compound & symmetry & system & method & remark & result \\
\hline
Zn₄SbPN₆ & Cm & - & mBJ & - & calculated VBM–CBM gap 2.38 eV \\
TaW3Mo4 & Pmmm & - & HISS & - & average volume per atom 15.7 Å3/atom \\
Ba₂HfZrSi₂O₁₀ & P1̄ & - & DFT-r2SCAN & - & maximum zone-centre phonon frequency ω_max of the modelled cell 939.9 cm⁻¹ \\
InAlP₂ & P4̄m2 & biaxial ε∥ = +2%, (001) plane & DFT-r2SCAN & without LO-TO splitting & maximum zone-center phonon frequency (no LO-TO splitting) 401 cm⁻¹ \\
SrMg₂TeO₆ & R3̄ & at a pressure of 5 GPa & GW (G0W0 from HSE06) & - & calculated lowest direct band-gap energy E_dir 7.022 eV \\
TiPd2 & I4/mmm & +3% uniaxial strain along [100] & vdW-DF2 & - & average volume per atom 16.8 Å3/atom \\
Cu₄SSeTe₂ & P3m1 & biaxial ε∥ = +3%, (101̄0) plane & MACE-MPA-0 (machine-learned potential) & - & energy difference ΔE with respect to the unstrained lattice 6.999 meV per atom; half-trace of the in-plane stress tensor (compression negative) 1.681 GPa \\
Rb2AsBr5 & I4mm & - & DFT-HSE06 & - & calculated VBM–CBM gap 3.40 eV \\